Simulation summary

At the r²SCAN+SOC level, Li2GeO3 [C2/m] shows a valence spin splitting of 0.00 meV, a valence spin splitting coefficient α of 0.00 eV Å, a conduction spin splitting of 0.00 meV and a conduction spin splitting coefficient α of 0.00 eV Å.